First-principles data

## amorphous InGaZnO4, O atom (bonded to 2 In, 1 Ga and 1 Zn; 3.03 Å from the defect) at an O vacancy (charge +2; the missing O was bonded to 2 Ga and 1 Zn; nearest metals Zn at 2.1 Å, Ga at 2.4 Å, Zn at 2.9 Å, Ga at 2.9 Å and In at 3.1 Å)
r2SCAN results
remark: such values missed their lab check; a learned potential made the glass
¹⁷O quadrupolar coupling constant C_Q: -2.76 MHz
η (EFG): 0.78

## fluorinated monoclinic ZrO2(001), with 7.5 bridging F per nm², etch step HCl(g) → Cl (on 1 Zr) + H (on 1 O) (HCl splitting its H-Cl bond, starting over Zr and O), 1.07 nm² cell
HSE06-D3(BJ)//r2SCAN+rVV10 results
remark: not checked against measurements
energy change on adsorption of the intact reactant (negative if bound): -0.32 eV
product energy relative to the separated reactants: -1.32 eV

## NH3* → NH2* + H* on Ir(211) precovered with 1.6 hfac nm⁻², 1.82 nm² cell, hfac: hexafluoroacetylacetonate
RPBE//rev-vdW-DF2 results
remark: not checked against measurements
reaction energy at infinite separation of the adsorbed species: -0.23 eV

## reaction Rh(C2H4)2(acac)* → Rh(CH3C(O)CHC(CH2)O)(C2H4)2* + H* on Rh(111) precovered with 15.9 Zn per nm², 1.57 nm² cell, acac: acetylacetonate
harmonic transition-state theory on RPBE//rev-vdW-DF2 results
remark: may be too fast, as any rise to the separated fragments isn't counted; the reactant is unbound in this method, so this means little
base-10 logarithm of the forward reaction rate constant in s⁻¹ at 200 °C: -12.3
base-10 logarithm of the forward reaction rate constant in s⁻¹ at 300 °C: -8.1
base-10 logarithm of the forward reaction rate constant in s⁻¹ at 400 °C: -5.1

## self-trapped holes (a peroxide at charge +2) in amorphous In-Zn oxide (In:Zn = 5:1)
HSE06 (relaxed in HSE06) results
remark: a learned potential made the glass; not checked against measurements, and a related check on crystals missed
standard deviation of the transition level ε(+2/0) over sites at the valence band maximum: 0.26 eV
standard deviation of the transition level ε(+2/+1) over sites at the valence band maximum: 0.66 eV
standard deviation of the transition level ε(+1/0) over sites at the valence band maximum: 0.19 eV
standard deviation σ of the height of the (+2/0) defect transition level above the valence band edge, over sites at the VB top: 0.28 eV
standard deviation σ of the height of the (+2/+1) defect transition level above the valence band edge, over sites at the VB top: 0.68 eV
standard deviation σ of the height of the (+1/0) defect transition level above the valence band edge, over sites at the VB top: 0.18 eV

## β-Ga2O3, Mg-for-Ga substitution neighboring a F-for-O substitution (Mg_Ga–F_O), charge +1, spin 1/2, on the O site with 3 Ga at a mean 1.91 Å and the Ga site with 6 O at a mean 2.00 Å, about C1 symmetry, nucleus: O with 2 Ga at 1.82 Å and 1 Mg at 1.96 Å, 2.84 Å from the atom with the most spin
HSE06 results
smallest-magnitude principal value of the ¹⁷O hyperfine tensor: -0.24 MHz
¹⁷O HFC principal value Aii (second largest in magnitude): -0.39 MHz
oxygen-17 hyperfine interaction tensor eigenvalue farthest from zero: -17.2 MHz
core-polarization contribution to the ¹⁷O isotropic hyperfine coupling constant: 4.47 MHz

## reaction Ru(acac)2(CO)2* → Ru(acac)(CO)2* + acac* on Al-terminated RuAl(100) precovered with 1.9 CH3CH(CH2)CH3 per nm², 1.61 nm² cell, acac: acetylacetonate
harmonic transition-state theory on rev-vdW-DF2 results
remark: this method missed its lab check on clean surfaces' barriers; any barrier to entering the layer is left out; may be too fast, as any rise to the separated fragments isn't counted
log10 of the reactive sticking coefficient at 300 °C, neglecting site blocking by the layer: 0.0

## α-Al2O3 (#167), Co interstitial (Co_i), charge +1, spin 1, about S6 symmetry, nucleus: Al with 6 O at 1.84 to 1.97 Å, 3.68 Å from the atom with the most spin, mean of 6 alike
DD-PBE0 on HSE06 geometries results
remark: the sign means little, as η is near 1
aluminum-27 nuclear quadrupole coupling eQV_zz/h: -2.28 MHz

## amorphous indium-gallium oxide (2:1 In:Ga), O atom (bonded to 2 In and 1 Ga; 3.35 Å from the defect) at two interstitial H from a split H2 (charge 0; as one H on metal and a hydroxyl; the metals nearest to either H are In at 1.8 Å, Ga at 2.6 Å, In at 2.7 Å, In at 2.7 Å and In at 2.8 Å)
HSE06 on r2SCAN geometries results
remark: such values missed their lab check; a learned potential made the glass
¹⁷O quadrupolar coupling constant C_Q: 3.68 MHz

## TaN (P-6m2), dissolved Pt, rich limits set by the pure elements or spontaneous vacancies, ignoring other compounds
PBEsol on r2SCAN geometries results
remark: not checked against measurements; this route is in doubt
activation energy for interstitial diffusion at equilibrium under Ta-rich conditions, referenced to the most stable site: 10.17 eV
activation energy for interstitial diffusion at equilibrium under N-rich conditions, referenced to the most stable site: 12.84 eV

## Si–C bond breaking by OH⁻ ions in aqueous solution for SiF3–CH2F, a cluster model of an unexposed or plasma-treated low-k dielectric film, 3 further explicit waters, etchant at 1 mol/L, associative path
PBE0-D3(BJ)/SMD//B3LYP-D4 results
remark: this method missed its lab check
Gibbs energy of activation at 25 °C taken as the largest increase from the reactants or any preceding minimum: 133.4 kJ/mol
log10 of the Eyring rate constant per bond (s⁻¹) at 25 °C and 1 M etchant: -10.6

## Pca2₁ HfO2 with 12.5% Sc on cation sites, compensated by vacancies on 3.12% of O sites, (111) film at -2% biaxial strain, one quasi-random Hf28Sc4O62 cell, uniform polarization reversal with the polar and spacer layers swapping roles
LDA results
remark: the same calculation in r2SCAN+rVV10 missed its lab check; real films switch at far lower fields
intrinsic Ec from the steepest slope of the path (forward): 10.0 MV/cm
intrinsic coercive field from the maximum slope of the switching path, backward: 6.7 MV/cm

## monoclinic HfO2 (#14), Ta-for-Hf substitution neighboring a N-for-O substitution (Ta_Hf–N_O), charge +1, spin 1/2, on the O site with 3 Hf at a mean 2.08 Å, about C1 symmetry, nucleus: Hf with 6 O at 2.03 to 2.24 Å and 1 N at 2.22 Å, 2.22 Å from the atom with the most spin
HSE06 results
remark: this charge is never the stable one
Voronoi spin population of the atom: -0.006 electrons
integrated p spin density inside the atomic PAW sphere: -0.001 electrons
atomic d spin population ρd (PAW sphere): -0.008 electrons

## interstitial O atom in the vicinity of the a-HfO2/a-InGaZnO4 interface, 1.1 Å into the amorphous HfO2 from interface 2, bonded to 1 Hf + 1 O + 1 Zn at charge +2, bonded to 3 Hf at charge -2
r2SCAN results
remark: one site in one model; one charge is only metastable; the glass itself may hold the carrier; its depth differs with its charge; the same calculation in HSE06 missed its lab check
E(+1/0) − EV, with EV of amorphous InGaZnO4: 0.03 eV

## Al(CH3)3_ad on the NiAl(110) facet terminated by both Al and Ni and already bearing PF3 at a surface density of 2.1 nm⁻², 0.94 nm² cell
RPBE//rev-vdW-DF2 results
remark: the same calculation in rev-vdW-DF2 missed its lab check on clean surfaces
ΔE_ads (negative for stable adsorption): 0.38 eV
ΔE_ads relative to the clean surface (positive = weaker adsorption): 0.33 eV

## interstitially incorporated Ag in amorphous Ni55W45, relaxed from the largest voids, mean over sites
PBEsol on r2SCAN geometries results
remark: the same calculation in r2SCAN missed its lab check; a learned potential made the glass; other atoms move most in some hops; single hops understate the barrier to diffusion
activation energy of the lowest-barrier elementary jump: 1.80 eV

## MoOBr3* → MoBr3* + O* on the Si-terminated Mo5Si3(110) surface
rev-vdW-DF2 results
remark: this method missed its lab check
Ea from the adsorbed reactant: 0.25 eV

## CH2CH2OH adsorbed on Mo(110) precovered with 10.7 O per nm², 1.12 nm² cell
optB88-vdW//rev-vdW-DF2 results
remark: the same calculation in rev-vdW-DF2 missed its lab check on clean surfaces; the layer rearranges into a lower form than its reference; the layer has a lower arrangement that the search missed
E_f [CH4(g)/H2O(g)/H2(g) reference]: 0.97 eV
ΔE_ads relative to the clean surface (positive = weaker adsorption): 0.08 eV

## Si(110):H (1 H per top Si), etch step (*Si)(*SiH)SiBr2 + HBr(g) → (*SiH)SiBr3 + *SiH (HBr breaking the Si-Si back bond; once the site has reacted with 1 HBr), 1.25 nm² cell
r2SCAN+rVV10 results
change in surface-normal dipole per cell at the TS vs. the pre-reaction surface (outward positive): 0.30 e Å
Hirshfeld charge on the reacting Br atom at the transition state: 0.09 e
Hirshfeld charge on the reacting H atom at the transition state: 0.04 e
Δμz per cell (surface with adsorbed products − initial surface, z pointing out of the surface): -0.05 e Å

## a-Ta2O5 functionalized with OH at 4.7 groups/nm², surface O atom (bonded to 2 H and Ta; donating an H bond to O; 2.0 Å below the adsorbate-free surface's top heavy atom) beside reacted SiH2Cl2 (split into ClH2Si (on O) and Cl (on Ta)), coverage 0.79 per nm²
r2SCAN+rVV10 results
remark: one small patch, and a learned potential made the glass; the surface is metastable, as it has a lower form; other products may be lower
O-H bond distance: 0.97 angstrom
O-Ta bond distance: 2.28 angstrom
H-bond distance between its own H and the accepting O atom: 2.28 angstrom

## initially bare Co(0001), after adsorbing 6.3 Cl per nm², 0.63 nm² cell
r2SCAN+rVV10 results
broken backbonds per supercell: 0

## BiSbTe3 (#10), F interstitial (F_i), an ordered alloy
DD-RSH-CAM results
remark: a lower state may be missing; a charge may not be stable; a further charge may be stable; this method missed its lab check
q_max (stable charge states): 1 e
lowest value of q among the stable charge states: -1 e

## adsorbed Co monomer on a pseudomorphic Ru double layer on Pt(111)
transition-state theory on RPBE with r2SCAN+rVV10's prefactor results
remark: not checked against measurements; the added element's arrangement is assumed
single-path hopping rate in the most favourable direction at 25 °C: 3.7e+07 s⁻¹
single-path hopping rate in the most favourable direction at 100 °C: 3.7e+08 s⁻¹
single-path hopping rate in the most favourable direction at 250 °C: 5.2e+09 s⁻¹
single-path hopping rate in the most favourable direction at 400 °C: 2.2e+10 s⁻¹

## HfO2 on SiO2 (both amorphous), O atom (bonded to 1 H at 1.01 Å, 1 Si at 1.65 Å and 1 Hf at 2.24 Å; bonded to the added H; 0.2 Å into the amorphous HfO2 from the interface) at interstitial H (charge +1; 0.1 Å into the amorphous SiO2 from the interface) in a stack
HSE06 results
remark: one small model of the interface
ground-state O partial charge from intrinsic atomic orbitals: -0.80 e